Crystal, Case, Method, Remark, Result
"CH4 adsorbed on GaAs(100)-(2×2), ending in As-S pairs", "coverage 0.78 per nm², intact", r²SCAN+rVV10, -, energy cost of deforming the surface to its adsorbed geometry 0.00 eV; adsorbate strain energy (distortion/interaction analysis) 0.00 eV; ΔE_int of the deformed adsorbate and slab -0.20 eV; adsorption energy contribution from nonlocal vdW correlation -0.13 eV; adsorption ΔZPE 0.02 eV; highest normal-mode wavenumber of the adsorbate in the harmonic approximation 3148 cm-1
CF4 on the clean bixbyite Y2O3(111) surface, "adsorbed without dissociation, 0.52/nm²", r²SCAN+rVV10, -, energy cost of deforming the surface to its adsorbed geometry 0.00 eV; adsorbate strain energy (distortion/interaction analysis) 0.01 eV; ΔE_int of the deformed adsorbate and slab -0.43 eV; adsorption energy contribution from nonlocal vdW correlation -0.21 eV; adsorption ΔZPE 0.02 eV; highest normal-mode wavenumber of the adsorbate in the harmonic approximation 1293 cm-1
"acetylacetone (enol) adsorbed on AlN(0001), with three F for every four top Al atoms", "coverage 1.00 per nm², intact", r²SCAN+rVV10, the slab has an unscreened polarization field; a bond of the surface opens, energy cost of deforming the surface to its adsorbed geometry 1.59 eV; adsorbate strain energy (distortion/interaction analysis) 1.10 eV; ΔE_int of the deformed adsorbate and slab -6.74 eV; adsorption energy contribution from nonlocal vdW correlation -0.44 eV
"SiH(NMe2)3 adsorbed on aminated monoclinic HfO2(001), with 3.8 bridging NH2 and 3.8 bridging OH per nm²", "adsorbed without dissociation, 0.95/nm²", r²SCAN+rVV10, "the surface is metastable, as it has a lower form", energy cost of deforming the surface to its adsorbed geometry 0.04 eV; adsorbate strain energy (distortion/interaction analysis) 0.04 eV; ΔE_int of the deformed adsorbate and slab -0.96 eV; adsorption energy contribution from nonlocal vdW correlation -0.63 eV
"fluorinated α-Al2O3(1-102) (8.2 nm⁻² terminal F, 8.2 nm⁻² bridging F) with adsorbed O2", "adsorbed without dissociation, 0.82/nm²", r²SCAN+rVV10, "the surface is metastable, as it has a lower form", energy cost of deforming the surface to its adsorbed geometry 0.00 eV; adsorbate strain energy (distortion/interaction analysis) 0.00 eV; ΔE_int of the deformed adsorbate and slab -0.14 eV; adsorption energy contribution from nonlocal vdW correlation -0.09 eV; adsorption ΔZPE 0.02 eV; highest normal-mode wavenumber of the adsorbate in the harmonic approximation 1630 cm-1
N2H4 adsorbed on α-cristobalite SiO2(101) with 4.9 F per nm², "adsorbed without dissociation, 0.61/nm²", r²SCAN+rVV10, -, energy cost of deforming the surface to its adsorbed geometry 1.01 eV; adsorbate strain energy (distortion/interaction analysis) 0.05 eV; ΔE_int of the deformed adsorbate and slab -1.64 eV; adsorption energy contribution from nonlocal vdW correlation -0.19 eV; adsorption ΔZPE 0.12 eV; highest normal-mode wavenumber of the adsorbate in the harmonic approximation 3560 cm-1
"HNMe2 adsorbed on fluorinated hexagonal La2O3(0001), with 15.0 F per nm²", "adsorbed without dissociation, 0.83/nm²", r²SCAN+rVV10, "one of several forms of this termination; the surface is metastable, as it has a lower form", energy cost of deforming the surface to its adsorbed geometry 0.09 eV; adsorbate strain energy (distortion/interaction analysis) 0.01 eV; ΔE_int of the deformed adsorbate and slab -1.25 eV; adsorption energy contribution from nonlocal vdW correlation -0.23 eV
HfCp(NMe2)3 adsorbed on bare In0.5Ga0.5As(110), "coverage 0.51 per nm², intact", r²SCAN+rVV10, the alloy is an ordered stand-in, energy cost of deforming the surface to its adsorbed geometry 0.40 eV; adsorbate strain energy (distortion/interaction analysis) 1.06 eV; ΔE_int of the deformed adsorbate and slab -2.90 eV; adsorption energy contribution from nonlocal vdW correlation -0.75 eV
H2O2 adsorbed on bare wurtzite ZnO(10-10), "coverage 0.75 per nm², intact", r²SCAN+rVV10, -, energy cost of deforming the surface to its adsorbed geometry 0.61 eV; adsorbate strain energy (distortion/interaction analysis) 0.53 eV; ΔE_int of the deformed adsorbate and slab -2.73 eV; adsorption energy contribution from nonlocal vdW correlation -0.19 eV; adsorption ΔZPE 0.04 eV; highest normal-mode wavenumber of the adsorbate in the harmonic approximation 2582 cm-1